Sc3BC3 (C2/m), (010) surface | r2SCAN meta-GGA | work function Φ: 3.78 eV